Compound  Space group  Theory  Result
Mo5Nb  Cmmm  SevenNet-l3i5 (machine-learned potential)  shear modulus (Hill average) 42.32 GPa; Young's modulus (Hill average) 120.2 GPa; Poisson's ratio (Hill average) 0.419; longitudinal speed of sound in a polycrystal 5.594 km/s; transverse speed of sound in a polycrystal 2.083 km/s; elastic Debye temperature 277.9 K
MgAgSr2  P4/mmm  MACE-MPA-0 (machine-learned potential)  shear modulus (Hill average) 13.87 GPa; Young's modulus (Hill average) 34.43 GPa; elastic constant C11 38.34 GPa; elastic constant C12 11.98 GPa; elastic constant C13 16.49 GPa; elastic constant C33 33.12 GPa
AuAgIr2Lu4C2  I4/mmm  MACE-MPA-0 (machine-learned potential)  shear modulus (Hill average) 46.94 GPa; Young's modulus (Hill average) 126.2 GPa; elastic constant C11 153.4 GPa; elastic constant C12 98.64 GPa; elastic constant C13 103.1 GPa; elastic constant C33 400.1 GPa
RbTe  Pbam  r²SCAN  shear modulus (Hill average) 8.93 GPa; Young's modulus (Hill average) 22.22 GPa; Poisson's ratio (Hill average) 0.244; longitudinal speed of sound in a polycrystal 2.452 km/s; transverse speed of sound in a polycrystal 1.427 km/s
La3YPSbBi2  Pm  PET-MAD-S 1.6 (machine-learned potential)  shear modulus (Hill average) 29.45 GPa; Young's modulus (Hill average) 73.84 GPa; highest zone-centre vibration of the computed cell 200.5 cm⁻¹; energy of mixing from La4PSbBi2 and Y4PSbBi2 in the P2/m structure 2.437 meV/atom; Poisson's ratio (Hill average) 0.254; longitudinal speed of sound in a polycrystal 3.610 km/s
Al4Pd5Ag  P4/mmm  PET-OMat-S (machine-learned potential)  shear modulus (Hill average) 42.77 GPa; Young's modulus (Hill average) 116.2 GPa; elastic constant C11 169.4 GPa; elastic constant C12 118.8 GPa; elastic constant C13 123.8 GPa; elastic constant C33 157.6 GPa
AgNaSe  P6_3/mmc  GGA-PBEsol  shear modulus (Hill average) 13.74 GPa; Young's modulus (Hill average) 36.60 GPa; elastic constant C11 97.52 GPa; elastic constant C12 68.35 GPa; elastic constant C13 20.28 GPa; elastic constant C33 24.22 GPa
Hg6CdTe7  R3m  Stillinger-Weber (force field)  shear modulus (Hill average) 15.14 GPa; Young's modulus (Hill average) 40.59 GPa; elastic constant C11 64.56 GPa; elastic constant C12 32.38 GPa; elastic constant C13 30.11 GPa; elastic constant C33 66.73 GPa